DFT results

When tetragonal V4MnIr5 (P4/mmm) is calculated with r²SCAN, the density of states within about 0.2 eV of the Fermi level is 0.805 states/eV per atom, the spin polarisation near the Fermi level is 9.67 % and the largest spin moment on one atom is 3.921 μB.
When MoRu3 (Pmm2) is calculated with MS-PBEl, the density of states within about 0.2 eV of the Fermi level is 0.878 states/eV per atom and the mean Fermi velocity is 4.638 10⁵ m/s.